Simulation summary

DD-PBE0 on HSE06 geometries gives F on O's site next to Ti on Hf's site in HfO2 (Pca21) (charge +2, spin 1/2, on the O site with 3 Hf at a mean 2.10 Å, about C1 symmetry, nucleus: Hf with 7 O at 2.11 to 2.22 Å, 2.16 Å from the atom with the most spin) (remark: the electron may be partly the host's own) a net spin on the atom (in its Voronoi cell) of -0.007 electrons.

HSE06 hybrid DFT predicts that In on Si's site next to Se on Si's site in diamond cubic Si (Fd-3m) (charge 0, spin 1/2, about C3v symmetry, nucleus: Si with 4 Si at 2.36 Å, 3.71 Å from the atom with the most spin, mean of 6 alike) (remark: probably depends on the cell's size) has a net spin on the atom (in its Voronoi cell) of 0.014 electrons, a net s spin on the atom (in its PAW sphere) of 0.002 electrons, a net p spin on the atom (in its PAW sphere) of 0.001 electrons and a net d spin on the atom (in its PAW sphere) of 0.001 electrons.

r2SCAN on HSE06 geometries predicts that H at an interstitial site neighboring Ga substituting for Si in 4H-SiC (P63mc, hexagonal) (4H polytype, charge -1, spin 1/2, on the quasi-cubic site of Si, about Cs symmetry, nucleus: Si with 4 C at 1.88 to 1.89 Å, 3.97 Å from the atom with the most spin) (remark: this charge is never the stable one) has a net spin on the atom (in its Voronoi cell) of 0.017 electrons.

PBEsol on HSE06 geometries predicts that a missing Zr atom neighboring W substituting for Hf in ZrHfO4 (Pc, monoclinic) (polar orthorhombic phase, Hf and Zr in alternate (001) planes, charge -3, spin 1/2, about C1 symmetry, nucleus: W with 7 O at 1.77 to 2.50 Å, part of the defect and with the most spin) has a net spin on the atom (in its Voronoi cell) of 0.687 electrons.

DD-PBE0 on HSE06 geometries predicts that Os substituting for Zr in m-ZrO2 (charge -3, spin 1/2, about C1 symmetry, nucleus: Zr with 7 O at 2.10 to 2.25 Å, 2.9 Å from the atom with the most spin) (remark: this charge is never the stable one) has a net spin on the atom (in its Voronoi cell) of -0.032 electrons.

HSE06 hybrid DFT predicts that In on Sn's site next to In on Sn's site in rutile SnO2 (P42/mnm) (charge +1, spin 3/2, about C1 symmetry, nucleus: Sn with 6 O at 2.01 to 2.16 Å, 5.17 Å from the atom with the most spin) (remark: a lower, rearranged state exists; a state with opposed spins is lower; the ground state is unsure) has a net spin on the atom (in its Voronoi cell) of -0.006 electrons, a net s spin on the atom (in its PAW sphere) of -0.003 electrons, a net p spin on the atom (in its PAW sphere) of -0.007 electrons, a net d spin on the atom (in its PAW sphere) of -0.003 electrons and a net f spin on the atom (in its PAW sphere) of 0.001 electrons.

DD-PBE0 on HSE06 geometries gives Cr on Ge's site in diamond-cubic Ge (Fd-3m) (at the measured lattice, charge -1, spin 3/2, about C3v symmetry, nucleus: Ge with 3 Ge at 2.43 Å and 1 Cr at 2.45 Å, 2.45 Å from the atom with the most spin) (remark: may be spin-contaminated; sensitive to the k-mesh) a net spin on the atom (in its Voronoi cell) of -0.011 electrons.